compound  space group  case  theory  remark  result  experimental value
orthorhombic perovskite CdO₃Sn  -  substitutional Ga on the Cd site, on 1 of 8 sublattice sites  SevenNet-0 (machine-learned potential)  -  ΔE_sub -0.43 eV  -
Cl₂Co  -  substitutional Li on the Co site in a sheet, 8.33% Li substitution  PBEsol  -  total spin moment per cell 34 μB; largest on-site spin moment 2.489 μB  -
GeLi₄N₄O₄Sn₃  P1, no. 1  -  PBEsol  -  effective mass of electrons 0.31 m0  -
Sb₆SeTe₈  P1, no. 1  neutral Sb monovacancy (site 1 of 6), 30-atom supercell  PBE  -  mean radial displacement of the defect's first coordination shell (positive outward) 0.002 Å; largest displacement of a host atom 0.210 Å  -
Bi₇PdPt₃Sb  R3, no. 146  -  MACE-MPA-0 (machine-learned potential)  -  enthalpy of formation -0.28 eV/atom  -
ordered InSe₀.₅S₀.₅  R3m, no. 160  2D slab, 4-layer slab  HSE06@PBE  -  calculated bandgap 1.31 eV  -
Mg2GeO4  P-3m1  neutral Mg vacancy (site 2 of 2), 28-atom cell  PBEsol  -  calculated largest Eg near the Fermi energy 2.958 eV; calculated E_gap (HOMO-LUMO) 0.000 eV  Mg2GeO4 (spinel, Fd-3m): optical gap = 5.1 eV (film, spectroscopic ellipsometry)
rock-salt AgCl  Fm3̄m, no. 225  substitutional Mn on the Ag site, on 1 of 16 sublattice sites  r2SCAN  doubtful: the moment doesn't fit the electron count, so bands are partly filled on this k-mesh  total spin moment per cell 4.963 μB; largest on-site spin moment 4.530 μB  -
BCT-OZn(100) surface  -  8.3 Å thick layer  rigid-ion Morse (force field)  -  surface energy 0.95 J m-2  -
ordered GaAs₀.₅Sb₀.₅  P3m1, no. 156  neutral interstitial Ga, 36-atom supercell  r2SCAN  -  mean density of states in a window of roughly ±0.4 eV centred on EF 0.180 states/eV per atom  -
rutile O₂V(100) surface  P4₂/mnm, no. 136  6.8 Å thick layer  LDA  -  E_vac − EF 5.82 eV  O2V (P21/c): work function = 4.81 eV
ordered WSe₁.₂₅Te₀.₇₅  Pm, no. 6  -  HSE06  doubtful: the step to a band edge, which was taken from another method's bands, may not hold here  calculated largest Eg near the Fermi energy 1.316 eV; calculated E_gap (HOMO-LUMO) 1.316 eV  -
3C-CSi(110) surface  F4̄3m, no. 216  slab thickness 9.3 Å, H-passivated  HSE06  -  ionization potential 5.73 eV  -
Au₂CuSn₃  R3̄c, no. 167  -  PET-OMAD-S (machine-learned potential)  without LO-TO splitting  highest optical phonon frequency at Γ 206 cm-1  -
Au₃NbS₂Se₂  Cmm2, no. 35  -  r2SCAN  -  directional harmonic mean hole mass ⟨1/mh*⟩⁻¹ 0.469 m0; Voigt–Reuss–Hill shear modulus 18.53 GPa; modulus of elasticity (Hill average) 47.48 GPa; maximum phonon frequency at Γ (simulation cell) 369.9 cm-1  -
ordered Si₀.₅Ge₀.₅  P1, no. 1  substitutional In on the Si site (site 5 of 5), on 1 of 15 sublattice sites  r2SCAN  -  lattice parameter a 3.940 Å; lattice parameter b 5.579 Å; lattice parameter c 10.45 Å; average distance from the impurity site to the 4 nearest atoms 2.567 Å; relative change in volume per atom 1.895 %  -